HSE06 run on SrSc2Se4 (Pnma) finished: calculated band-gap energy = 1.66 eV
r2SCAN run on AgAuBe68 (P3) finished: calculated band-gap energy = 0.00 eV
HSE06 run on CsLi2Cl3 (I4/mmm) finished: calculated band-gap energy = 6.80 eV
DD-r2SCANH run on Li2Si2O5 (Ccc2) finished: calculated band-gap energy = 9.69 eV
DD-r2SCANH with spin-orbit coupling run on MgW2S7 (C2) finished: calculated band-gap energy = 3.03 eV
r2SCAN+rVV10 run on NaHoCl4 (P-1) (remark: 4f levels left out) finished: calculated band-gap energy = 5.09 eV
PBE run on CaAc3 (Pm-3m) finished: calculated band-gap energy = 0.00 eV
DD-r2SCANH with spin-orbit coupling run on Na3AgO2 (Ibam) finished: calculated band-gap energy = 3.34 eV
G0W0 with spin-orbit coupling run on KIO3 (R3c) finished: calculated band-gap energy = 5.11 eV; vs expt.: KIO3 (P1): optical gap 4.02 eV (single crystal, 298 K, optical absorption edge)
HSE06 run on CsAcTe2 (R-3m) finished: calculated band-gap energy = 2.52 eV
HSE06 run on BiCl3 (Pnma) finished: calculated band-gap energy = 4.29 eV
HSE06 run on Rb2NaNO4 (P21/m) finished: calculated band-gap energy = 5.81 eV
HSE06 run on Cu2InAlO4 (C2/c) finished: calculated band-gap energy = 2.47 eV
r2SCAN run on Ra3ZrO5 (P4/mmm) finished: calculated band-gap energy = 2.99 eV
HSE06 run on KLaBe4N4 (P4/nbm) finished: calculated band-gap energy = 3.00 eV
vdW-DF3-opt2 run on As4XeKrO6 (F-43m) finished: calculated band-gap energy = 3.88 eV